{"compound": "Ni6In2C", "space_group": "Fm-3m", "system": "neutral C interstitial, 36-atom cell", "method": "r²SCAN", "largest displacement magnitude among host-lattice atoms [angstrom]": 0.029}
{"compound": "SrMg8Ir4", "space_group": "I4/mmm", "system": "neutral B interstitial, 52-atom cell", "method": "r²SCAN", "largest displacement magnitude among host-lattice atoms [angstrom]": 0.475}
{"compound": "Hg₆MgTe₇", "space_group": "Cm, no. 8", "system": "neutral tellurium self-interstitial (Teᵢ), 42-atom supercell", "method": "r²SCAN", "largest displacement magnitude among host-lattice atoms [angstrom]": 1.368}
{"compound": "GaPt₇Ca₂P₃", "space_group": "I4̄m2, no. 119", "system": "neutral platinum vacancy defect (Vac_Pt) (site 3 of 4), 26-atom supercell", "method": "r²SCAN", "largest displacement magnitude among host-lattice atoms [angstrom]": 0.190}
{"compound": "Mg2LaZn4", "space_group": "I4/mmm", "system": "neutral La interstitial, 28-atom cell", "method": "r²SCAN", "largest displacement magnitude among host-lattice atoms [angstrom]": 0.866}
{"compound": "vacancy-ordered double perovskite K2TiCl6", "space_group": "Fm-3m", "system": "neutral Cu interstitial, 36-atom cell", "method": "r²SCAN", "largest displacement magnitude among host-lattice atoms [angstrom]": 0.077}
{"compound": "Cd₆SSe₄Te", "space_group": "Cm, no. 8", "system": "neutral interstitial hydrogen (Hᵢ), 36-atom supercell", "method": "r²SCAN", "largest displacement magnitude among host-lattice atoms [angstrom]": 1.328}
{"compound": "VRbP₂S₇", "space_group": "C2, no. 5", "system": "neutral phosphorus self-interstitial (Pᵢ), 33-atom supercell", "method": "HSE", "largest displacement magnitude among host-lattice atoms [angstrom]": 1.240}